Compound; Symmetry; System; experiment; Theory; Result
CaV3Sb4; Fmmm, No. 69; substitutional niobium on the vanadium site (Nb_V) (site 1 of 2), 1 in 12; -; r²SCAN; "lattice constant a 5.616 angstrom; b-axis lattice constant 9.818 angstrom; c 24.19 angstrom; relative change in volume per atom 1.204 %"
MnFeCo2As2; Pmc2_1, No. 26; -; -; r²SCAN; "lattice constant a 3.669 angstrom; b-axis lattice constant 6.826 angstrom; c 6.176 angstrom; calculated density 8.128 g/cc; mean nearest-neighbor separation 2.372 angstrom; average distance from Mn to its 15 nearest neighbors 2.831 angstrom"
Zr3SSe4Te; P3m1, No. 156; substitutional phosphorus on the sulfur site (P_S), 1 in 4; -; r2SCAN+D3(BJ); "lattice constant a 3.787 angstrom; c 18.75 angstrom; mean distance between the dopant and its 3 nearest neighbours 2.525 angstrom; relative change in volume per atom -0.211 %"
layered lithium niobite; -; substitutional selenium on the oxygen site (Se_O), 25% Se; -; HSE; "lattice constant a 3.014 angstrom; c 11.49 angstrom; mean distance between the dopant and its 6 nearest neighbours 2.610 angstrom; relative change in volume per atom 19.99 %"
ordered Hf0.6Ti0.4S0.4Se1.6; C2/m, No. 12; -; -; r2SCAN+D3(BJ); "lattice constant a 13.65 angstrom; b-axis lattice constant 3.652 angstrom; c 14.10 angstrom"
CoRhF6; R-3; -; -; r²SCAN; "lattice constant a 4.932 angstrom; c 13.49 angstrom; calculated density 4.835 g/cc; mean nearest-neighbor separation 1.943 angstrom; min. internuclear distance 1.942 angstrom"
Sn3Pt2S8Se2; P3m1, No. 156; substitutional phosphorus on the sulfur site (P_S) (site 5 of 8), 1 in 24; -; r2SCAN+D3(BJ); "lattice constant a 3.656 angstrom; c 28.04 angstrom; mean distance between the dopant and its 3 nearest neighbours 2.352 angstrom; relative change in volume per atom -0.903 %"
gamma-InSe; R3m; -; a = 4.005, c = 24.96 Å (rhombohedral, X-ray diffraction); r2SCAN+rVV10; "lattice constant a 4.019 angstrom; c 25.24 angstrom"
ordered Mg0.5Zn0.5O; Pna2_1, No. 33; -; -; r²SCAN; "lattice constant a 5.646 angstrom; b-axis lattice constant 6.498 angstrom; c 5.156 angstrom; calculated density 4.272 g/cc; mean nearest-neighbor separation 1.964 angstrom; min. internuclear distance 1.958 angstrom"
InGaAlP3; P2_1, No. 4; substitutional mercury on the indium site (Hg_In), 1 in 8; -; r²SCAN; "lattice constant a 3.925 angstrom; b-axis lattice constant 6.529 angstrom; c 10.48 angstrom; mean distance between the dopant and its 4 nearest neighbours 2.542 angstrom; relative change in volume per atom -0.229 %"
Ba3SiO5; I4/mcm; Mg substituting for Si, 1 in 4; -; r²SCAN; "lattice constant a 7.242 angstrom; c 11.57 angstrom; mean distance between the dopant and its 4 nearest neighbours 1.915 angstrom; relative change in volume per atom 1.028 %"
SrPt2InSb; P2_1/m, No. 11; -; -; r²SCAN; "lattice constant a 4.729 angstrom; b-axis lattice constant 4.564 angstrom; c 10.75 angstrom; calculated density 10.23 g/cc; mean nearest-neighbor separation 2.766 angstrom; conventional unit cell angle β 92.28 deg"